formula & case & theory & remark & passivation reaction energy (negative if exothermic) exchanging atoms with black P and Si (Fermi level at mid-gap of Si0.75Ge0.25) [eV] \\
\hline
SiO2 on Si0.75Ge0.25(001) strained to Si & Si dangling bond (backed by two Si and one Ge, a centre of the Pb family) with P in place of the Si near the interface, 0.9 Å into the Si0.75Ge0.25 from interface 1 & HISS & one site in one model; not checked against measurements & -1.61 \\